DFT results

Q: What does HSE06 + a hydrogenic model with r2SCAN's band mass give for Al_i in zinc-blende GaAs (F-43m, #216) (remark: a lower state may be missing; the guest may have taken a host atom's site; spin-orbit coupling matters here, and is left out; this method missed its lab check)?
A: The (+1/0) thermodynamic transition level above the valence band edge is 1.36 eV and the (+1/0) thermodynamic transition level below the conduction band edge is 0.00 eV.

Task: estimate the HSE result for Mg_Y in yttrium aluminum garnet (Y3Al5O12) (remark: a charge may not be stable; the carriers may be the host's own; the host's gap may be too narrow; not checked against measurements).
Answer: (+3/+1) thermodynamic transition level above the valence band edge 0.01 eV, (+3/+1) thermodynamic transition level below the conduction band edge 6.28 eV, (+1/0) thermodynamic transition level above the valence band edge 0.95 eV and (+1/0) thermodynamic transition level below the conduction band edge 5.35 eV

Q: What does DD-r2SCAN give for Ir_Al in alpha-Al2O3 (R-3c, #167) (net spin 1 μB at charge +1 and 0 μB at charge 0)?
A: The (+1/0) thermodynamic transition level above the valence band edge is 3.30 eV and the (+1/0) thermodynamic transition level below the conduction band edge is 6.85 eV.

Q: What does rev-vdW-DF2 give for free-standing BiOCl monolayer with Sn at the Bi site (remark: such values missed their lab check)?
A: The (+1/-1) thermodynamic transition level above the valence band edge is 1.42 eV, the (+1/-1) thermodynamic transition level below the conduction band edge is 1.34 eV and the defect level ε(+1/-1) with respect to the vacuum level is -6.24 eV.